Simulation summary

Crystal & Symmetry & Case & Functional & Remark & Electron affinity χ from a semilocal functional [eV] & Ionisation potential from a semi-local functional [eV] \\
\hline
fergusonite HoNbO4(010) surface & - & - & r²SCAN+rVV10 & 4f levels left out & 3.68 & 7.79 \\
defect chalcopyrite ZnGa2Te4(102) surface & - & - & r²SCAN+rVV10 & - & 4.09 & 5.47 \\
Na2CdF4(010) surface & Pbam, No. 55 & - & r²SCAN+rVV10 & about 0.8 eV more on a face of like energy & 2.71 & 7.37 \\
pyrochlore Y2Hf2O7 & Fd-3m & (110) surface & r²SCAN & - & 2.15 & 5.91 \\
BaTa2O6 & Pmma & (100) surface & r²SCAN & from the mean of two faces 1.2 eV apart & 2.88 & 5.96 \\
spinel CdIn2S4(100) surface & - & - & r²SCAN+rVV10 & about 0.3 eV more on a face of like energy & 4.61 & 6.43 \\
Zr3GeO8(001) surface & I-42m, No. 121 & - & r²SCAN & - & 3.34 & 7.94 \\
Tl2SnCl6 & Fm-3m & (111) surface & r²SCAN+rVV10 & - & 4.67 & 7.75 \\
MgB4(210) surface & Pnma, No. 62 & - & r²SCAN+rVV10 & about 1.6 eV less on a face of like energy & 3.38 & 3.82 \\
Al8GeO14 & Pmc21 & (100) surface & r²SCAN & a learned potential puts a cut that couldn't be used 0.81 J/m² lower & 3.65 & 6.34 \\
Sn3WO6(001) surface & C2/c, No. 15 & - & r²SCAN & - & 3.89 & 6.23 \\
huntite-type YAl3(BO3)4(10-11) surface & - & - & r²SCAN & from the mean of two faces 0.3 eV apart & 1.76 & 7.86 \\